First-principles data

Calculations on Mg2TeO5 [C2/c] with HSE yield a computed minimum direct energy gap of 4.56 eV.
With r²SCAN, we obtain for the (0001) surface of Ba3ZnO4 [R-3c] an E_vac − E_VBM of 3.24 eV.
With r²SCAN, we obtain for the (10-14) surface of TaNbC2 [R-3m] a surface energy γ of 1.62 J/m2.
Calculations on BaGeSe3 [Cmce] with G₀W₀@HSE06 yield a lowest direct QP gap from one-shot GW starting from HSE06 of 2.48 eV and a G0W0 offset of the lowest direct gap above the band gap (HSE06 starting point) of 0.20 eV.